Calculated properties

With HSE06, we obtain for cubic Cu3N a νH of 0.341, a longitudinal sound speed in the polycrystalline material of 5.316 km s⁻¹, a polycrystalline transverse sound velocity of 2.613 km s⁻¹ and a θD^el of 363.1 K. Calculations on Sr2AgSb (space group Fm-3m, #225) with r2SCAN yield a νH of 0.232, a longitudinal sound speed in the polycrystalline material of 3.579 km s⁻¹, a polycrystalline transverse sound velocity of 2.115 km s⁻¹ and a θD^el of 221.3 K. Calculations on TiV4Mo (space group F-43m) with PBEsol yield a νH of 0.417, a longitudinal sound speed in the polycrystalline material of 5.954 km s⁻¹, a polycrystalline transverse sound velocity of 2.250 km s⁻¹ and a θD^el of 315.1 K. Calculations on Cs2NaIrO6 (space group Fm-3m, #225) with PBEsol yield a νH of 0.277, a longitudinal sound speed in the polycrystalline material of 3.501 km s⁻¹, a polycrystalline transverse sound velocity of 1.946 km s⁻¹ and a θD^el of 256.4 K.